{"formula": "Al₃As₂Sb", "sg": "No. 31", "case": "point defect Be_Al (next to 4 As), site fraction 1/12", "xc": "optB88-vdW", "theoretical widest DOS gap near the Fermi level E_F [eV]": 0.701, "theoretical HOMO-LUMO energy gap ΔE_HL [eV]": 0.000}
{"formula": "LuNbO₄", "sg": "No. 13", "xc": "GGA-PBEsol", "formation energy [eV/atom]": -3.2}
{"formula": "CuPt₂Zn", "sg": "No. 166", "case": "(112̄0) facet, 5.5 Å thick", "xc": "r²SCAN", "specific surface energy [J/m2]": 1.8}
{"formula": "La5RuSn2", "case": "(010) film, about 12 Å thick (on the ordered crystal's own axes), with Lu for the outermost La", "xc": "r²SCAN", "theoretical band gap E_g [eV]": 0.0}
{"formula": "Mn2FeRuNi2Ga2", "sg": "P-4m2", "xc": "LDA", "DOS near E_F (about ±0.4 eV) [states/eV per atom]": 0.781, "spin polarization near E_F [%]": 37.30, "maximum site-projected spin moment [Bohr magnetons]": 2.757, "MAE (positive for easy axis) [meV atom⁻¹]": 0.002, "MAE density (easy axis if positive) [MJ/m³]": 0.034, "orbital magnetic moment of the most magnetic element [Bohr magnetons]": 0.029}
{"formula": "ordered In₀.₂₅Al₀.₇₅P₀.₇₅As₀.₂₅", "sg": "No. 1", "case": "point defect Ga_Al (site 2 of 3), site fraction 1/12", "xc": "DD-r²SCANH", "theoretical widest DOS gap near the Fermi level E_F [eV]": 2.404, "theoretical HOMO-LUMO energy gap ΔE_HL [eV]": 2.404}
{"formula": "Al₂CrMn", "case": "(110) thin film, ~10 Å thick", "xc": "PBEsol+DMFT", "theoretical band gap E_g [eV]": 0.0}
{"formula": "Rb3TaSe2Po2", "sg": "Fmm2", "case": "(110) surface, 8.5 Å film", "xc": "HSE", "theoretical band gap E_g [eV]": 2.4}